Computed values

At the LDA level, Ga$_3$Al$_5$N$_8$ (P1) (P1 configuration, 58% heteroatomic pairs) (remark: doubtful: it includes the strain energy of another functional's geometry) shows a formation energy of -1.41 eV/atom. At the optPBE-vdW level, BaIn$_6$Si$_2$ (P4/mmm) shows a formation energy of -0.08 eV/atom.